DFT results

Within PBEsol, Fe2Rh6B (space group Fm-3m) is found to have a magnetic moment per atom of 0.93 Bohr magnetons per atom.
Within PBEsol, a (10-11) film of Co2PtNi2 (thickness: approx. 9 Å, indexing: ordered cell, substitution: Mn for outermost Co) is found to have a magnetic moment per atom of 1.25 Bohr magnetons per atom.
Sc6PdSi2 (space group #189) was studied in PBEsol, where its calculated E_g equals 0.00 eV.
In5SnSb3Te (space group #1) was studied in BEEF-vdW (remark: doubtful: it includes the strain energy of another functional's geometry), where its E_f equals -0.10 eV per atom.